DFT results

[r²SCAN+rVV10] bare TiSi2 (001) substrate (C54 phase), surface Si atom (bonded to Si and 4 Ti, and to W of the adsorbate; level with the adsorbate-free surface's top heavy atom) beside intact adsorbed W(NtBu)2(NMe2)2, coverage 0.64 per nm² (remark: the thin slab distorts; the surface is metastable, as it has a lower form; partly dissociated, with a bond stretched by over 18%; a bond of the surface opens): bond length Si-Si = 2.51 Å, shortest bond length Si-Ti = 2.59 Å, longest bond length Si-Ti = 2.72 Å, bond length Si-W (to the adsorbate) = 2.55 Å
[r²SCAN+rVV10] bare Si0.5Ge0.5(100), with buckled dimers (p(2×2)), surface Si atom (bonded to Si and 2 Ge, and to C of the adsorbate; 0.5 Å below the adsorbate-free surface's top heavy atom) beside intact adsorbed C2H4, coverage 0.82 per nm² (remark: one random arrangement of the alloy): bond length Si-Si = 2.36 Å, shortest bond length Si-Ge = 2.40 Å, longest bond length Si-Ge = 2.41 Å, bond length Si-C (to the adsorbate) = 1.94 Å